[r²SCAN] hexagonal Yb2AsI (space group P6_3/mmc, #194): total magnetic moment per atom = 0.0 μ_B/atom
[r²SCAN+U] orthorhombic lithium chromium oxide (LiCrO2) (space group Cmc2_1, #36): total magnetic moment per atom = 0.0 μ_B/atom
[r²SCAN+U] hexagonal manganese(II) oxide (MnO) (space group P6_3/m, #176): total magnetic moment per atom = 0.0 μ_B/atom
[r²SCAN] Ti2Fe3P (space group P63/mmc): total magnetic moment per atom = 0.8 μ_B/atom
[r²SCAN] rhombohedral CdTeF6 (space group R-3, #148): total magnetic moment per atom = 0.0 μ_B/atom
[PBE] hexagonal BaTl2 (space group P6_3/mmc, #194): total magnetic moment per atom = 0.0 μ_B/atom
[PBE] orthorhombic LaAu2Ge (space group Cmcm, #63): total magnetic moment per atom = 0.0 μ_B/atom
[r²SCAN+rVV10] orthorhombic KBa2GdSe4 (space group Cmcm, #63): total magnetic moment per atom = 0.0 μ_B/atom